Simulation summary

formula	symmetry	case	functional	remark	result
Cd7S4Se3	R3, No. 146	P replacing S (PS) (site 1 of 2), 1 out of 8	HSE03	-	calculated gap between filled and empty levels 0.000 eV
PbCdSn2Se4	Pmmm	neutral Cd-on-Sn antisite, 32-atom cell	r2SCAN0	-	calculated gap between filled and empty levels 0.000 eV
Cd5Hg3Te8	P-4	-	vdW-DF3-opt1	-	calculated gap between filled and empty levels 0.000 eV
Ga7P6Sb	R3m	neutral Sb-on-Ga antisite (site 4 of 7), 42-atom cell	HSE06	-	calculated gap between filled and empty levels 0.435 eV
Cu2O5W	C2/m, No. 12	S replacing O (SO) (4-fold site), 1 out of 20	HSE12	-	calculated gap between filled and empty levels 3.204 eV; net spin moment of the cell 8 μB; largest spin moment on one atom 0.796 μB
ordered Hf0.25Zr0.75S1.5Se0.5	P1, No. 1	neutral vacant S site (VS) (site 3 of 6), 24 atoms per supercell	HSE06+D3(BJ)	doubtful: the moment doesn't fit the electron count, so bands are partly filled on this k-mesh	calculated gap between filled and empty levels 0.000 eV; net spin moment of the cell 1 μB; largest spin moment on one atom 0.099 μB
In7P4As3	Cm	Hg substituting for In (site 3 of 7), 7.14% Hg	PBEsol	-	calculated gap between filled and empty levels 0.000 eV
ordered K2Mg0.5Cd0.5Sn	P-6m2	substitutional rubidium impurity at the potassium site (next to 4 K, 3 Mg and 4 Sn), 1 in 16	HSE06	-	calculated gap between filled and empty levels 0.000 eV